Compound; Space group; Case; Method; Calculated electronic band gap [eV]
strontium iodide; R-3m, #166; two-dimensional structure, 1 layer; mBEEF; 5.12
Rh2CoSb(100); I4/mmm, #139; 7.9 Å film; r2SCAN meta-GGA; 0.00
Mg3La4Sc(110); P4/mmm, #123; 11.0 Å film; HSE06 hybrid DFT; 0.00
YAu2Ga2(100); P4/nmm, #129; 8.5 Å film; r2SCAN+SOC; 0.00